DFT-LDA gives α-aluminum arsenate (remark: doubtful: it includes the strain energy of another functional's geometry) a heat of formation of -2.18 eV per atom. In the lab, AlAsO4 (P3121) shows a formation enthalpy of -1431.1 kJ/mol (298.15 K). DFT (PBE) gives Na3AsSe4 (P-421c) a conduction-band effective mass of 0.49 m_0. DFT-LDA gives NbVSn2O8 (Immm) a net spin moment of 0.16 μB/atom. DFT-LDA gives SnZr2HfS8 (Cm) (remark: doubtful: it includes the strain energy of another functional's geometry) a heat of formation of -1.46 eV per atom.